Computed values

TaNbO5 [P2/m], (100) biaxial strain, ε = +0.5%
functional: DFT (r2SCAN)
lattice constant a: 6.197 Å
cell length b: 3.806 Å
cell parameter along the c axis: 7.377 Å
mass density: 6.753 g/cm³
avg. NN distance r_NN: 1.957 Å
shortest center-to-vertex distance in the O coordination polyhedron: 1.922 Å

ThCr2Si2 [I4/mmm], +2% biaxial strain in the (001) plane
functional: DFT-PBEsol
lattice constant a: 4.107 Å
cell parameter along the c axis: 10.16 Å
mass density: 7.598 g/cm³
avg. NN distance r_NN: 2.582 Å
shortest center-to-vertex distance in the Th coordination polyhedron: 3.152 Å
distance from Th to its farthest first-shell neighbor: 3.267 Å
observed: unstrained ThCr2Si2 (ThCr2Si2 type, I4/mmm): a = 4.043, c = 10.577 Å (X-ray diffraction), density 7.53 g/cm³ (X-ray density, X-ray diffraction)

Cd3Se2Te [Cmc21], +1% biaxial strain in the (010) plane
functional: DFT-PBEsol
lattice constant a: 4.445 Å
cell length b: 23.09 Å
cell parameter along the c axis: 7.125 Å
mass density: 5.657 g/cm³
avg. NN distance r_NN: 2.675 Å
shortest center-to-vertex distance in the Cd coordination polyhedron: 2.646 Å

CdMnTe2 [P-3m1], ε_[0001] = -3%, uniaxial
functional: DFT (LDA)
lattice constant a: 4.117 Å
cell parameter along the c axis: 6.482 Å
mass density: 7.374 g/cm³
avg. NN distance r_NN: 2.831 Å
shortest center-to-vertex distance in the Te coordination polyhedron: 2.783 Å
distance from Te to its farthest first-shell neighbor: 2.978 Å